DFT results

trigonal HfWC(11-20) slab (P3m1), 4.6 Å thick film | PBE (remark: doubtful: it includes the strain energy of another functional's geometry) | surface energy: 2.9 J/m2
monoclinic Li5PCl2 (P2/m), neutral Li vacancy (site 1 of 5), 32-atom simulation cell, with respect to the elemental phases | PBEsol | formation energy: 2.0 eV